LaSb3Te7Se2 in No. 160 | HSE06 | theoretical lowest direct bandgap: 0.56 eV | theoretical band gap with SOC: 0.16 eV
Cs4AgNi2AuO8 in No. 8 | r²SCAN+U | theoretical lowest direct bandgap: 1.55 eV | theoretical band gap with SOC: 1.47 eV
TiTaO3N in No. 4 | r²SCANh | theoretical lowest direct bandgap: 3.29 eV | theoretical band gap with SOC: 3.24 eV | volumetric mass density: 7.41 g/cc | energy relative to competing phases: 71 meV/atom
diamond-cubic germanium | HSE06 | theoretical lowest direct bandgap: 0.77 eV
Cd3Si6As8 in No. 212 | HSE06 | theoretical lowest direct bandgap: 1.88 eV
pyrochlore aluminium trifluoride | HSE06 | theoretical lowest direct bandgap: 10.77 eV [measured: AlF3 (R-3c): band gap = 11.0 eV (approximate value)]
CdInTeI in No. 160 | HSE06 | theoretical lowest direct bandgap: 1.77 eV | theoretical band gap with SOC: 1.22 eV
GaAl4P5 in No. 44 | HSE06 | theoretical lowest direct bandgap: 2.30 eV | theoretical band gap with SOC: 2.24 eV
K2Na2BeP2 in No. 166 | HSE06 | theoretical lowest direct bandgap: 2.01 eV
PbGa2O5 in No. 14 | HSE06 | theoretical lowest direct bandgap: 2.29 eV | volumetric mass density: 6.98 g/cc | energy relative to competing phases: 75 meV/atom
CuAlGeSiN4 in Pc | HSE06 | theoretical lowest direct bandgap: 3.23 eV
monoclinic dibarium titanate | r2SCAN | theoretical lowest direct bandgap: 4.92 eV
hafnium titanate in No. 13 | HSE06 | theoretical lowest direct bandgap: 5.09 eV | theoretical band gap with SOC: 4.81 eV [measured: HfTiO4 (orthorhombic, Pbcn): optical gap = 3.42 eV (nanostructure, nanocrystalline sputtered film, allowed indirect transition, optical transmission)]
Zn4Si8O17(BO3)2 in No. 1 | HSE06 | theoretical lowest direct bandgap: 5.87 eV
CuZn2GaTe4 in No. 121 | HSE06 | theoretical lowest direct bandgap: 1.70 eV
Zr3Ta2O11 in C2 | HSE06 | theoretical lowest direct bandgap: 5.03 eV
WSiP3 in P63/mmc | HSE06 | theoretical lowest direct bandgap: 0.89 eV
MgSnVO3F3 in No. 14 | HSE06 | theoretical lowest direct bandgap: 2.88 eV
CdSb2 in No. 92 | HSE06 | theoretical lowest direct bandgap: 1.20 eV
thallium antimony ditelluride in No. 166 | HSE06 | theoretical lowest direct bandgap: 0.33 eV | theoretical band gap with SOC: 0.00 eV
Y5TaMo2O16 in No. 13 | HSE06 | theoretical lowest direct bandgap: 2.88 eV
Ba7Cd2Zn4Hf4O21 in No. 65 | r2SCAN | theoretical lowest direct bandgap: 1.90 eV
γ-selenious anhydride in No. 26 | HSE06 | theoretical lowest direct bandgap: 5.28 eV
MgSn3Te4 in No. 160 | HSE06 | theoretical lowest direct bandgap: 1.12 eV
Ga3OCl5 in No. 2 | HSE06 | theoretical lowest direct bandgap: 4.76 eV
La2ThSi6CN10 in No. 35 | HSE06 | theoretical lowest direct bandgap: 2.87 eV
FeB2O4 in No. 122 | r²SCAN+U | theoretical lowest direct bandgap: 3.41 eV
SnGe3O8 in No. 71 | HSE06 | theoretical lowest direct bandgap: 3.28 eV
Hf2Se3S3 in Pm | HSE06+D3 | theoretical lowest direct bandgap: 1.19 eV | volumetric mass density: 6.73 g/cc | energy relative to competing phases: 55 meV/atom
LaBiHf2O7 in No. 152 | HSE06 | theoretical lowest direct bandgap: 4.93 eV
Sr2ScGaO5 in No. 46 | r2SCAN | theoretical lowest direct bandgap: 3.44 eV
SrAs2Te8Se2 in No. 20 | HSEsol | theoretical lowest direct bandgap: 0.93 eV | theoretical band gap with SOC: 0.65 eV | volumetric mass density: 5.61 g/cc | energy relative to competing phases: 141 meV/atom